With PBEsol, we obtain for scandium substituting for tin in ilmenite-type SnCaO₃ (substitution level 1/8) a cell spin magnetic moment of 1 Bohr magnetons and a maximum local spin moment of 0.132 Bohr magnetons.
Calculations on the (112̄0) surface of NiPt₂Ru₃ (space group P3m1) (8.1 Å thick film) with HISS (remark: doubtful: it includes the strain energy of another functional's geometry) yield a specific surface energy of 2.74 J m⁻².